Computed values

- HfTiSi2 in Pmc21, -1% uniaxial strain along [010]: DFT-PBEsol maximum first-shell Ti–neighbour separation r$_{max}$ 2.786 Å, mean strain normal to the load axis 0.240 %